Computed values

When InAlP2 (P-4m2) with Ge on 6.25% of the Al sites (6.8×10²⁰ cm⁻³) (ordered alloy, periodic array of neutral dopants, at the undoped r2SCAN lattice, no spin-orbit coupling) is calculated with LAK on r2SCAN geometries (remark: not checked against measurements), the calculated mean energy of the minority-spin Ge s level in the gap (above the valence band edge) is 2.22 eV, the calculated bottom of the minority-spin Ge s level in the gap (above the valence band edge) is 2.08 eV, the calculated top of the minority-spin Ge s level in the gap (above the valence band edge) is 2.32 eV, the filling of the minority-spin Ge s level in the gap is 0.0 % and the share on Ge of the minority-spin Ge s level in the gap is 28 %.